Simulation summary

isolated neutral Fe–Cs atom pair, pair energy minus the sum of the isolated-atom energies, lowest state found by scalar-relativistic CCSD(T) (remark: not checked against measurements) -> two-body interaction energy at 0.4 Å separation 4164.4 eV, two-body interaction energy at 0.45 Å separation 2974.7 eV, two-body interaction energy at 0.5 Å separation 2124.0 eV, two-body interaction energy at 0.6 Å separation 1147.1 eV, two-body interaction energy at 0.7 Å separation 674.5 eV, two-body interaction energy at 0.8 Å separation 416.6 eV